| Formula | Case | Method | Remark | Result |
|---|---|---|---|---|
| monoclinic gallium oxide | Zr_Ga–C_O center, energetically preferred configuration in each charge state | DD-r2SCAN | the pair may not be bound; not checked against measurements | relaxation volume (charge +1, Fermi level at the valence band top) 11.8 Å³; relaxation volume (charge +1, Fermi level at the conduction band bottom) 19.0 Å³; slope of the formation energy with tensile biaxial strain in the (001) plane (charge +1, Fermi level at the valence band top) -393 meV/%; slope of the formation energy with tensile strain under uniaxial stress along [100] (charge +1, Fermi level at the valence band top) -142 meV/% |
| O penetration TS at NiSi(010) (Ni/Si-terminated) | b < a < c convention, O at 1.7 atoms/nm², between its ground-state site within 2.15 Å and that between 2.15 and 4.3 Å deep | rev-vdW-DF2 | the saddle leads to a state with a displaced host atom | height of O above the clean surface's top atoms -3.00 Å; distance from O to the nearest Si 1.72 Å; distance from O to the nearest Ni 2.04 Å; Bader charge of O -1.54 e |
| α-alumina | Li_Al, spin-polarized, total moment 1 μB at charge state +1 and 0 μB at charge state 0 | HISS | such values missed their lab check | relaxation energy (charge +1, from the geometry of charge 0) 1.53 eV; Huang Rhys factor (charge +1, from the geometry of charge 0) 22; effective phonon energy (charge +1, along the +1/0 configuration coordinate) 61 meV; relaxation energy (charge 0, from the geometry of charge +1) 1.73 eV; Huang Rhys factor (charge 0, from the geometry of charge +1) 24; effective phonon energy (charge 0, along the +1/0 configuration coordinate) 66 meV |
| amorphous SiO2 with 4.1 OH per nm² | Hf atom (bonded to 4 O, and to O of the surface) of intact adsorbed Hf(OEt)4, coverage 0.34 per nm² | PBEsol ΔSCF on r2SCAN+rVV10 geometries | not checked against measurements; one small patch, and a learned potential made the glass; the surface is metastable, as it has a lower form; at best metastable, as a reacted form is lower; less sure for a transition metal in a compound | core-level Hf 4f7/2 binding-energy shift (relative to Hf bonded to 4 O in gaseous Hf(OEt)4) 0.34 eV |